## Sc₈Si₄TeSe₃ (No. 166)
r2SCAN results
formation energy referenced to the R-3m phases of Sc₂SiTe and Sc₂SiSe: 13.28 meV per atom

## Sc₄Si₂TeSe (No. 10)
r2SCAN results
formation energy referenced to the R-3m phases of Sc₂SiTe and Sc₂SiSe: 17.10 meV per atom